First-principles data

Mo3Mn (Fm-3m, cubic), double counting: fixed, bands: r2scan, kelvin: 600 by r2SCAN+DMFT at 600 K with a fixed double counting → magnetic ions' share of the states at the poorer edge of the gap by DMFT, taken as 0 if there is no gap or a wide band sets it 0.00 %
Cu2MoO5 (I41/a, tetragonal) by r2SCANh → largest atomic moment 0.68 μB, magnetisation 0.00 T, lead of parallel spins over the best other order -5 meV per magnetic atom